Calculated properties

aluminum- and silicon-doped Pca2_1 HfO2 with the two dopants on 6.25% and 3.12% of the cation sites respectively and 1.56% of the O sites vacant for charge compensation, fully relaxed, one Hf29Al2SiO63 special quasirandom structure (SQS), single-domain, x_1 along the long axis and x_3 along P, with P referenced to fluorite / hybrid DFT (HSE06) (remark: not checked against measurements; the polar phase is strongly distorted; uncertain, as one strain is very soft) / piezoelectric strain coefficient d33: -3.0 pm/V / piezoelectric strain coefficient d31: -6.4 pm/V / piezoelectric strain coefficient d32: -0.4 pm/V / piezoelectric strain coefficient d15: -36.4 pm/V / piezoelectric strain coefficient d24: 9.1 pm/V
polar orthorhombic (Pca21) Hf0.5Zr0.5O2 with Ge on 6.25% of the cation sites, (111)-oriented film, ε = +1% (biaxial), one Hf15Zr15Ge2O64 special quasirandom structure, monodomain, x1 along the long cell axis, x3 along P referenced to fluorite / DFT-LDA (remark: not checked against measurements) / elastic stiffness C44: 84 GPa / elastic stiffness C55: 70 GPa / elastic stiffness C66: 112 GPa
reaction AlBrI2(g) → AlI2(g) + Br(g) / B2GP-PLYP-D3(BJ)//ωB97X-D3(BJ) (remark: not checked against measurements) / BDE at 0 K: 4.07 eV
OH-terminated amorphous SiO2 (4.1 OH nm⁻²), reaction Ru(tmm)(CO)3 → Ru(tmm)(CO)2* + CO (Ru(tmm)(CO)3 = tricarbonyl(trimethylenemethane)ruthenium) at a full inhibitor layer of HCOOH (bound by HCOOH + OH* → CHO2* + H2O; 4.1 per nm²), less one molecule per cell,, 1.45 nm² surface unit cell, gas-phase pressure of 10 Pa / transition-state theory on HSE06-D3(BJ)//r2SCAN+rVV10 (remark: not checked against measurements; one patch of a glass that a learned potential made; the slab has a lower form; with estimated vibrations) / log10 of the rate constant from the adsorbed state in s⁻¹ at 250 °C: -5.6
Ir (iridium) in Fm-3m, no. 225, exchange of a solute Mg atom with a neighboring Ir vacancy, d = 2.72 Å, Δ(x, y, z) = (0, 0.5, 0.5) in fractional coordinates / r2SCAN + a wind-force scattering model (remark: this method missed its lab check; its sign is often wrong in transition metals) / K (= Z*_w·ρ, j ∥ jump direction, negative along the electron flow): 28 μΩ cm
amorphous indium gallium zinc oxide with an atomic ratio of In:Ga:Zn = 3:1:2, O atom (bonded to 2 In and 1 Zn; to 2 In and 2 Zn without the defect; 2.47 Å from the defect) at interstitial H (charge +1; as a hydroxyl; nearest metals Zn at 2.5 Å, In at 2.5 Å, Zn at 2.7 Å, In at 2.8 Å and Ga at 3.5 Å) / LAK on r2SCAN geometries (remark: such values missed their lab check; a learned potential made the glass; includes a lasting rearrangement of the glass) / NQCC C_Q for ¹⁷O: 5.35 MHz
a-InZnO (In:Zn = 1:3), Zn atom (bonded to 4 O; 3.82 Å from the defect) at interstitial H (charge -1; as H on metal; nearest metals Zn at 1.7 Å, In at 1.9 Å, Zn at 2.6 Å, Zn at 2.8 Å and Zn at 3.2 Å) / DFT (r2SCAN) (remark: such values missed their lab check; a learned potential made the glass; usually not the lowest form at this charge) / ⁶⁷Zn quadrupole coupling C_Q (eQV_zz/h): 33.0 MHz / asymmetry parameter of the nuclear quadrupole interaction: 0.27
gaseous PtOF, name: fluorooxoplatinum / ωB97M-V//ωB97X-D3(BJ) (remark: not checked against measurements; a ground state's spin is unsure) / adiabatic IP: 11.00 eV / electron affinity at the fixed neutral geometry: 3.45 eV / electron affinity E(optimized neutral) − E(optimized anion): 3.48 eV
decomposition CH3CHO* → CH3CO* + H* over Ni-terminated δ-Ni2Si(100), indexed with b < a < c / rev-vdW-DF2 / C-H bond length in the transition state (breaking bond): 1.52 Å / TS imaginary mode frequency with a frozen slab (absolute value): 672 cm-1 / net Bader charge on the adsorbate in the activated complex: -0.33 e / ZPE difference between transition state and initial state: -0.13 eV
clean TiN (100) facet, reaction [C4H9S]* + WCl5 → Cl* + [C4H9S]WCl4 at a full inhibitor layer of butanethiol (bound by BuSH → C4H9S* + ½ H2; 5.6 per nm²), less one molecule per cell,, 1.78 nm² of surface per supercell / optB88-vdW//r2SCAN+rVV10 (remark: not checked against measurements; from a constrained structure, not a true saddle; the reference layer relaxed to a lower form; the top may be a constrained point on the way into the layer) / saddle-point energy relative to the isolated reactants: 0.09 eV
borophosphosilicate glass (BPSG) with 3 B and 2 P atoms per 14 Si atoms (Si28B6P4O75 cell), reaction P-O + H2 → P-H + H-O of one molecule with one P-O bond, for cleavage of an individual 1.56 Å P–O bond chosen for a low-lying transition state, target P bearing 4 O, departing O shared by 1 P and 1 Si, bridging angle 152° / PBE0-D3(BJ) on r2SCAN+rVV10 geometries (remark: the glass is a bond-switching model) / calculated Γ-point band gap of the cell before the molecule is introduced: 7.63 eV / calculated E_g (supercell, Γ, pre-reaction complex): 7.63 eV / calculated cell bandgap at the Γ point after the reaction: 7.63 eV
La3Os in Pnma, no. 62, r2SCAN-relaxed structure, c < a < b / DFT (PBEsol) / Sharvin conductance per unit area through the (001) plane: 0.233 ×10¹⁵ S/m² / Sharvin conductance per unit area through the (100) plane: 0.224 ×10¹⁵ S/m² / Sharvin conductance per unit area through the (010) plane: 0.258 ×10¹⁵ S/m² / Sharvin conductance per unit area through the (110) plane: 0.243 ×10¹⁵ S/m² / Sharvin conductance per unit area through the (101) plane: 0.242 ×10¹⁵ S/m² / Sharvin conductance per unit area through the (011) plane: 0.252 ×10¹⁵ S/m²